Computed values

## Ge3Sn2C3 (Fmm2)
HSE results
theoretical E_g: 0.45 eV

## BaGeAs2O8 (C2/m), (001) biaxial strain, ε = -3%
r²SCAN results
E_strain: 16.16 meV/atom
mean in-plane stress (negative in compression): -6.397 GPa